First-principles data

We ran MACE-MPA-0 (machine-learned potential) on gadolinium scandate (GdScO3) (P-3m1) and found that its E_form is -3.53 eV atom⁻¹. When a sheet of tantalum rhenium sulfide (TaReS4) (Pm) (1 layer) is calculated with optB86b-vdW (remark: doubtful: it includes the strain energy of another functional's geometry), the E_form is -0.97 eV atom⁻¹. We ran DFT-PBEsol on yttrium indium scandium nitride (YInSc5N7) (Cm) and found that its E_form is -1.69 eV atom⁻¹. When bismuth gallium oxide (Bi3GaO6) (R3) is calculated with DFT-PBE, the E_form is -1.28 eV atom⁻¹. We ran DFT-PBEsol on hafnium titanium oxide (HfTi3O8) (P3m1) and found that its E_form is -3.02 eV atom⁻¹. We ran DFT-PBEsol on the Ir-Rh-Al compound IrRh2Al3 (P-3m1) (remark: doubtful: it includes the strain energy of another functional's geometry) and found that its E_form is -1.01 eV atom⁻¹. We ran MACE-MPA-0 (machine-learned potential) on a sheet of Bi2Te2Se (R-3m) (1 layer) (remark: doubtful: it includes the strain energy of another functional's geometry) and found that its E_form is -0.32 eV atom⁻¹. We ran DFT-PBE on sodium lithium rhenium oxide (Na3Li2ReO6) (C2) (remark: doubtful: it includes the strain energy of another functional's geometry) and found that its E_form is -1.81 eV atom⁻¹. When barium zirconium niobium oxide (Ba3Zr2Nb2O12) (R-3m) is calculated with DFT-PBEsol, the E_form is -3.16 eV atom⁻¹. When cubic boron arsenide is calculated with PET-OMAD-S (machine-learned potential), the E_form is -0.02 eV atom⁻¹. When cesium hexafluorohafnate (Cs2HfF6) (P-3m1) is calculated with DFT-r2SCAN (remark: doubtful: it includes the strain energy of another functional's geometry), the E_form is -3.71 eV atom⁻¹. We ran DFT-PBE on hafnium zirconium nitride (HfZrN2) (P4/mmm) and found that its E_form is -1.75 eV atom⁻¹. When 2H-niobium diselenide (P6_3/mmc) is calculated with DFT (LDA), the E_form is -0.92 eV atom⁻¹. We ran r²SCAN+D4 on Bi4S3Te3 (C2/m) (remark: doubtful: it includes the strain energy of another functional's geometry) and found that its E_form is -0.34 eV atom⁻¹. We ran DFT-PBEsol on LuAP (LuAlO3) (Imma) and found that its E_form is -3.37 eV atom⁻¹. When CoAuCu2Sn4 (P3m1) is calculated with WC, the E_form is -0.12 eV atom⁻¹. When In2Ga2P2SbAs (Cm) is calculated with WC, the E_form is -0.16 eV atom⁻¹. We ran RPBE on sodium lithium niobium oxide (NaLiNb2O6) (R3) (remark: doubtful: this method may have relaxed the cell to another structure than the given one) and found that its E_form is -2.43 eV atom⁻¹. We ran DFT-r2SCAN on Pt6SiGe2 (P-6) and found that its E_form is -0.45 eV atom⁻¹. When the Mn-Co compound MnCo (P-6m2) is calculated with DFT-PBEsol, the E_form is -0.03 eV atom⁻¹. We ran DFT-r2SCAN on a sheet of Pt3SeS5 (remark: doubtful: it includes the strain energy of another functional's geometry) and found that its E_form is -0.44 eV atom⁻¹. We ran DFT-r2SCAN on In4AsP3 (P-43m) and found that its E_form is -0.38 eV atom⁻¹. When Cd2SeTe (Pmn2_1) is calculated with PBEsol+D3(BJ), the E_form is -0.34 eV atom⁻¹. We ran DFT-r2SCAN on CaSn3Se2S2 (P4/mmm) and found that its E_form is -0.89 eV atom⁻¹. When HfW2TiO8 (P2/m) is calculated with SCAN (remark: doubtful: it includes the strain energy of another functional's geometry), the E_form is -2.68 eV atom⁻¹. We ran DFT-PBE on Sr2MgB2O6 (C2/m) and found that its E_form is -2.81 eV atom⁻¹. We ran r²SCAN+rVV10 on a sheet of 1T-tin diselenide (P-3m1) (1 layer) (remark: doubtful: it includes the strain energy of another functional's geometry) and found that its E_form is -0.37 eV atom⁻¹. We ran DFT (LDA) on MoTe4Br (P-1) (remark: doubtful: it includes the strain energy of another functional's geometry) and found that its E_form is -0.28 eV atom⁻¹. When tetragonal tin monophosphide is calculated with DFT-PBEsol, the E_form is -0.08 eV atom⁻¹. We ran vdW-DF-cx on BiVC2 (P3m1) (remark: doubtful: it includes the strain energy of another functional's geometry) and found that its E_form is 0.82 eV atom⁻¹. When Cs2PtCl5F (I4mm) is calculated with DFT-r2SCAN, the E_form is -1.66 eV atom⁻¹. We ran PET-OMAD-S (machine-learned potential) on yttrium scandium aluminum nitride (YSc2AlN4) (P2/m) and found that its E_form is -1.69 eV atom⁻¹.